At the r2SCAN with semicore states level, a Ga atom (bonded to 4 O at 1.84 to 1.91 Å) in amorphous In-Ga oxide (In:Ga = 2:1) (defect-free, quenched sample 1) (remark: such values missed their lab check; a learned potential made the glass) shows a NQCC C_Q for Ga-71 of 20.2 MHz.
At the DFT (r2SCAN) level, the point defect O$_{i}$ in bixbyite In$_2$O$_3$ (defect charge of -2) shows an In Bader charge (one atom, 3.9 Å from the defect center) of 1.92 e.
At the r2SCAN-D4//ωB97X-D3(BJ) level, the gas-phase dissociation Rh(acac)(C2H4) → Rh(C2H4) + acac (acac: acetylacetonato) (remark: not checked against measurements) shows a BDE at 0 K of 3.63 eV.
At the ωB97M-V//r2SCAN+rVV10 level, H2 adsorbed on a full inhibitor layer of methanesulfonic acid (bound by MeSO3H + NH2* → CH3SO3* + NH3; 3.4 per nm²) on amorphous Si3N4 with 4.3 NH2 and 4.3 NH per nm² (1.16 nm² cell) (remark: r2SCAN+rVV10 missed its lab check on layers' densities and losses; one patch of a glass that a learned potential made; the slab has a lower form) shows a molecular E$_{ads}$, negative for exothermic adsorption of -0.07 eV.
According to a collision-limit estimate on r2SCAN-D4//PBE0-D3(BJ), the gas-phase reaction PH2(OiPr) → PH2 + OiPr (remark: not checked against measurements) has a log10 of an upper bound on the high-pressure rate constant in s⁻¹ at 200 °C of -15.1, a log10 of an upper bound on the high-pressure rate constant in s⁻¹ at 300 °C of -9.2 and a log10 of an upper bound on the high-pressure rate constant in s⁻¹ at 400 °C of -5.1.
According to DFT (r2SCAN), interstitial O in amorphous In-Ga-Zn oxide (In:Ga:Zn = 3:1:1) (charge 0, as a peroxide ion, with O bonded to In at 2.19 Å, In at 2.25 Å, and O bonded to Zn at 2.05 Å, In at 2.23 Å) (remark: a learned potential made the glass) has a r(O–O) of 1.491 Å, a highest harmonic wavenumber of the defect with the host atoms frozen of 872 cm-1 and an average net Bader charge on that O of -0.72 e.
At the HSE06 on r2SCAN geometries level, an H atom (neighbours In at 1.81 Å (which has 3 O), In at 1.92 Å (5 O); nearest O at 2.71 and 2.78 Å) at an O vacancy holding two H (charge 0; as two H on metals; the missing O was bonded to 2 In and 1 Zn; nearest metals In at 2.0 Å, In at 2.1 Å, Zn at 2.2 Å, Ga at 2.9 Å and Zn at 3.3 Å) in non-crystalline InGaZnO$_4$ formed by cooling at 3 kelvin per picosecond (remark: such values missed their lab check, which had only other elements; a learned potential made the glass) shows a NQCC C_Q for ²H of 0.076 MHz and an electric field gradient asymmetry parameter of 0.10.
At the RPBE//rev-vdW-DF2 level, the reaction Ru(dmpd)2* + H* → Ru(dmpd)* + Hdmpd* on Ru(0001) (Hdmpd: 2,4-dimethyl-1,3-pentadiene, dmpd: 2,4-dimethylpentadienyl) (remark: the saddle is only one stage's, and another may be higher; DFT didn't follow the whole path) shows a reaction barrier referenced to the separately adsorbed reactants of 1.27 eV.
According to transition-state theory on r2SCAN+rVV10, the etch step (*O)3Si(OH) + H3PO4(g) → (*O)2Si(OH)(OPO(OH)2) + *OH (H3PO4 breaking the Si-O back bond) on single-silanol-terminated (101) surface of α-cristobalite SiO$_2$ with a hydroxyl density of 4.9 nm⁻² (computational cell spanning 1.63 nm² in the surface plane) (remark: this method missed its lab check on barriers) has a log10 reaction rate (s⁻¹ per free site, from gas, 1 Torr, 250 °C) of -0.9, a log10 reaction rate (s⁻¹ per free site, from gas, 1 Torr, 600 °C) of -0.7, a base-10 logarithm of the first-order rate constant in s⁻¹ for reaction of the adsorbed reactant at 25 °C of -9.7, a base-10 logarithm of the first-order rate constant in s⁻¹ for reaction of the adsorbed reactant at 250 °C of -0.3 and a base-10 logarithm of the first-order rate constant in s⁻¹ for reaction of the adsorbed reactant at 600 °C of 4.7.
At the RPBE level, O at the Cu(111)/Ti(0001) coincidence interface (one impurity atom per 0.66 nm², near-coincidence match of 4:3 surface cells, in-plane rotation 30°, misfit accommodated by straining the titanium -0.6% and -0.6%) (remark: the same calculation in r2SCAN missed its lab check; an idealized interface, with no sites tried inside the Ti; the conductor would break within itself first) shows a ΔW$_{sep}$ per solute atom (Rice-Wang), solute on the Ti fracture surface, negative for embrittlement of -1.45 eV.
At the rev-vdW-DF2 level, a 5-layer WSe$_2$ slab with the stacking sequence AbA-BcB-AbA-CaC-AbA (registry given bottom first, anions in caps) (remark: not checked against measurements) shows an interplanar spacing across the van der Waals gap between layers 1 and 2 from the bottom of 3.184 Å, an interplanar spacing across the van der Waals gap between layers 2 and 3 from the bottom of 3.184 Å, an interplanar spacing across the van der Waals gap between layers 3 and 4 from the bottom of 3.186 Å and an interplanar spacing across the van der Waals gap between layers 4 and 5 from the bottom of 3.186 Å.
At the r2SCAN+rVV10 level, Hf(NMe2)4 adsorbed on bare monoclinic ZrO2(-111) (molecular adsorbate, areal density 0.75 nm⁻²) shows a Bader charge on the adsorbate (net, positive for electron loss) of 0.10 e and a vacuum level shift ΔE$_{vac}$ due to adsorption of -0.44 eV.
According to r2SCAN ΔSCF on HSE06 geometries, a Si atom (bonded to 3 O at 1.64 to 1.67 Å and 1 Si at 2.49 Å; 1.5 Å from the defect's centre; 5.5 Å into the amorphous SiO2 from the interface) at an O vacancy (charge 0; 4.4 Å into the amorphous SiO2 from the interface) in a stack of amorphous InGaZnO$_4$ capped with amorphous SiO$_2$ (model no. 2) (remark: atoms' shifts narrowly missed their lab check; one small model of the interface; the frozen core made Si's shifts 12% too large in test molecules) has a silicon 2p binding energy minus its average over the interior of the amorphous SiO$_2$ lacking the defect of -0.83 eV.
According to RPBE, Te diffusion along the Σ9 (221)[1-10] symmetric tilt grain boundary in fcc Ag (remark: the same calculation in r2SCAN missed its lab check) has an energy of the segregated solute minus that at its most stable site in bulk Ag of -0.27 eV.
At the r2SCAN-D4//ωB97X-D3(BJ) level, the gas-phase dissociative electron attachment e⁻ + Ir(acac)2 → Ir(acac)⁻ + acac (acac: acetylacetonato) (remark: not checked against measurements; a ground state's spin is unsure) shows a thermochemical threshold E$_{th}$(0 K) of 4.41 eV.
At the DFT (r2SCAN) level, an Ag-for-N substitution in tetragonal TiAlN<sub>2</sub> (space group I4<sub>1</sub>/amd) (ordered phase of the alloy) (remark: not checked against measurements) shows an E$_{sol}$(Ag) vs. bulk Ag and N$_2$ of 11.10 eV.
At the ωB97M-V//r2SCAN+rVV10 level, the etch reaction MgF2(s) + 2 CH4(g) → Mg(CH3)2(g) + 2 HF(g) of solid MgF$_2$ (space group P42/mnm) (remark: only r2SCAN+rVV10 has a lab check's verdict) shows an overall reaction energy per atom removed of 8.29 eV.
At the transition-state theory on r2SCAN+rVV10 level, the reaction Hacac → acac* + H* (by O-H scission; Hacac = acetylacetone (enol)) on Cu$_2$O(100) model of the Cu native oxide, with 5.6 bridging OH sites per nm² (1.43 nm² supercell, gas pressure 10 Pa) (remark: this method missed its lab check on sticking probabilities; with estimated vibrations) shows a log10 A (s⁻¹), reaction from the adsorbed state, 250 °C of 13.1 and a log10 of the forward rate constant from the adsorbed state (s⁻¹) at 250 °C of 6.7.
According to scalar-relativistic MP2, an isolated pair of neutral N and Cl atoms (lowest electronic state found, relative to the separate atoms) (remark: not checked against measurements) has a V(r = 1.4 Å) of -1.842 eV.
According to scalar-relativistic r2SCAN, an isolated system of one neutral nitrogen atom and one neutral copper atom (head-on approach along the lowest potential curve found, at the stated c.m. energy) (remark: not checked against measurements) has a r$_{min}$(E = 1000 eV) of 0.3699 Å and a r$_{min}$(E = 3000 eV) of 0.2289 Å.
At the r2SCAN+rVV10 level, the polar Pca2₁ phase of Hf$_{0.5}$Zr$_{0.5}$O$_2$ with 6.25 cat.% Y and compensating vacancies on 1.56% of O sites (+3% biaxial strain relative to the polar phase's (001) plane, lowest-energy orientation for this phase, one Hf$_{15}$Zr$_{15}$Y$_2$O$_{63}$ SQS cell) shows a mean net Bader charge of Y of 2.25 e, a mean net Bader charge of Hf of 2.73 e, a mean net Bader charge of Zr of 2.69 e and a mean net Bader charge of O of -1.36 e.
At the binary-encounter-Bethe (BEB) theory on Hartree-Fock orbitals with an ωB97M-V threshold level, gaseous RhF(CO)2 (name: dicarbonylfluororhodium) (remark: not checked against measurements; Hartree-Fock's electronic state may differ from DFT's) shows a 70 eV total electron ionisation (EI) cross-section of 10.2 Å², a 100 eV total electron ionisation (EI) cross-section of 10.7 Å², a 200 eV total electron ionisation (EI) cross-section of 9.41 Å², a 500 eV total electron ionisation (EI) cross-section of 6.03 Å² and a 1000 eV total electron ionisation (EI) cross-section of 3.79 Å².
According to ωB97M-V/SMD//B3LYP-D4, the first transition state in the aqueous cleavage of the Si-O bond of Si(NHSiH3)(OSiH3)(OH)-OSiH3 (a cluster model of silicon oxynitride) by water (helped by H3PO4) (3 further explicit waters, etchant at 1 mol/L, associative path; at this point: Si-O forms) has a Si(central)–O(leaving) Wiberg index of 0.75, an IAO charge on the central Si atom of 1.89 e, a partial charge on the leaving oxygen from intrinsic atomic orbital analysis of -1.00 e and a Wiberg bond index of the forming Si–O bond of 0.19.
According to scalar-relativistic r2SCAN, an isolated pair of neutral Br and Ta atoms (lowest electronic state found) has a relative energy E$_{rel}$ of the second-lowest vs. the lowest electronic configuration found at 1.3 Å of 0.77 eV, a relative energy E$_{rel}$ of the second-lowest vs. the lowest electronic configuration found at 1.4 Å of 0.75 eV, a relative energy E$_{rel}$ of the second-lowest vs. the lowest electronic configuration found at 1.5 Å of 0.75 eV, a relative energy E$_{rel}$ of the second-lowest vs. the lowest electronic configuration found at 1.6 Å of 0.76 eV, a relative energy E$_{rel}$ of the second-lowest vs. the lowest electronic configuration found at 1.8 Å of 0.26 eV and a relative energy E$_{rel}$ of the second-lowest vs. the lowest electronic configuration found at 2 Å of 0.02 eV.